DFT results

Formula  Symmetry  Case  Functional  Remark  Result
amorphous InGaZnO4 of low density (5.24 g/cm³)  -  In atom (bonded to 6 O; 2.82 Å from the defect) at interstitial H (charge -1; as a hydroxyl; nearest metals Ga at 2.5 Å, In at 2.6 Å, In at 2.8 Å, In at 2.8 Å and In at 3.1 Å)  LAK on r2SCAN geometries  such values missed their lab check, which had only other elements; a learned potential made the glass; metals trap two of the electrons, and in HSE06 such forms are almost never as stable as charge +1; the sign means little, as η is near 1  nuclear quadrupole interaction constant C_Q(¹¹⁵In) -248 MHz
CuBi  Pmma  r2SCAN structure, axes b < a < c  r2SCAN  without dispersion, so weakly bound layers or chains may lie too far apart  average carrier speed at the Fermi level 9.21 ×10⁵ m/s
aqueous [WO2(O2)(OH)]⁻  -  roughly trigonal bipyramidal, singlet, ligand bound by 2 O; ligand, in any protonation state: peroxide  ωB97M-V/SMD//B3LYP-D4 with 12 explicit outer waters  -  total IAO charge on the outer water molecules -0.18 e
BeSe (beryllium selenide)  F-43m  γ-line for a rigid shift of 1/2[1-10] on the (110) plane  LDA on r2SCAN geometries  not checked against measurements  unstable stacking energy, atoms relaxed only perpendicular to the fault plane 1767 mJ/m²
AlN(10-10), with one F on each top Al and one H on each top N, after replacing 6.5 N per nm² by 3 F each  -  reaction N(surface) + 3/2 F2(g) → 3 F(surface) + 1/2 N2(g), 0.93 nm² cell  r2SCAN+rVV10  not checked against measurements; a rebuilt layer, which a real surface needn't reach  cumulative average reaction energy up to this coverage, starting from zero -10.92 eV
amorphous InGaZnO_x (In/Ga/Zn molar ratio 1/1/2)  -  O atom (bonded to 1 In, 1 Ga and 1 Zn; 3.35 Å from the defect) at an O vacancy holding two H (charge +2; as one H on metal and a hydroxyl; the missing O was bonded to 1 In and 3 Zn; nearest metals Zn at 2.0 Å, Zn at 2.0 Å, In at 2.1 Å, Zn at 2.4 Å and Zn at 3.6 Å)  r2SCAN  not checked against measurements; a learned potential made the glass; without the cell's charged background, about 0.2 eV higher per unit of positive charge; with the core hole its sign may differ  initial-state oxygen 1s core-electron binding energy minus its mean value in the film without defects -0.19 eV; O 1s binding energy shift without final-state effects, relative to the same atom in the absence of the defect 0.25 eV
amorphous SiO2 surface bearing 4.1 OH groups per nm²  -  bis(diethylamino)silane adsorbed on a full inhibitor layer of (dimethylamino)trimethylsilane (bound by SiMe3(NMe2) + H* → SiC3H9* + C2H7N; 2.8 per nm²), less one molecule per cell,, 1.45 nm² cell  rev-vdW-DF2//r2SCAN+rVV10  not checked against measurements; one patch of a glass that a learned potential made; the slab has a lower form  molecular adsorption energy, E(surface + molecule) − E(surface) − E(molecule) -0.64 eV
Cd1 Na2 Pb1  F-43m  r2SCAN structure  PBEsol  -  ballistic-limit conductance per cross-sectional area, current crossing the (001) plane 0.198 ×10¹⁵ S/m²; ballistic-limit conductance per cross-sectional area, current crossing the (110) plane 0.188 ×10¹⁵ S/m²; ballistic-limit conductance per cross-sectional area, current crossing the (111) plane 0.189 ×10¹⁵ S/m²